DFT results

- platinum oxide (PtO2) [R-3m, #166]: r²SCAN+rVV10 depth of the monolayer valence band maximum below the vacuum level 7.29 eV, electron affinity (EA) of a single layer 5.16 eV, vertical distance between the top and bottom atoms of a layer 1.89 angstrom, layer strain upon isolation from the bulk 0.0 %, repeat distance per layer in the bulk 4.83 angstrom, shortest interatomic distance between layers 2.95 angstrom